Calculated properties

Q: What does r2SCAN+U+rVV10 shifted to the HSE06 gap give for monoclinic KFe2PdCl8 (C2/m)?
A: The refractive index n_b at 589 nm is 0.20, the refractive index n for 589 nm light polarised at 4° to the c axis is 1.99 and the refractive index (589 nm, nearly ⊥ bc plane) is 2.25.

Task: estimate the r²SCAN result for rhombohedral Ga(OH)3 (R-3).
Answer: hole effective mass in the ab plane 9.1 m_0 and c-axis hole mass m_h,c 7.1 m_0

Task: estimate the HSE06 result for monoclinic Ca2ZnSb2 (P21/c).
Answer: calculated energy band gap 0.83 eV

Task: estimate the r²SCAN result for monoclinic La3Ni2 (C2/m).
Answer: NN Ni–Ni separation 2.73 Å and nearest-neighbour La–Ni distance 2.79 Å

Q: What does r2SCAN+U give for rhombohedral Cr2(PO4)3 (R-3)?
A: The nearest-neighbour P–O distance is 1.53 Å and the nearest-neighbour Cr–O distance is 1.85 Å.

Task: estimate the r²SCAN result for rhombohedral BaAl2As2O7 (R32).
Answer: 5p-projected electron count per Ba site in the occupied bands 5.9, mean energy of the filled barium 5p states measured from the valence band edge -10.87 eV, 3p-projected electron count per Al site in the occupied bands 0.7, mean energy of the filled aluminum 3p states measured from the valence band edge -3.50 eV, 4s-projected electron count per As site in the occupied bands 1.3 and mean energy of the filled arsenic 4s states measured from the valence band edge -6.46 eV

Task: estimate the HSE06 result for tetragonal Tl2CuPSe4 (I-4).
Answer: calculated smallest direct band-gap energy E_g,dir 1.71 eV, calculated E_g (with SOC) 1.40 eV and calculated min. direct gap (incl. SOC) 1.60 eV

Q: What does r2SCAN shifted to the HSE06 gap give for CsMgCoH6 (P312)?
A: The direct optical absorption onset E_onset at 1 μm⁻¹ is 4.31 eV, the calculated optical absorption onset relative to E_g is 0.14 eV, the direct optical absorption onset E_onset at 10 μm⁻¹ is 5.65 eV, the coefficient of direct absorption for 589 nm light is 0.00 per μm and the ideal solar cell efficiency for a 0.5 μm thick absorber with direct absorption only is 0.0 %.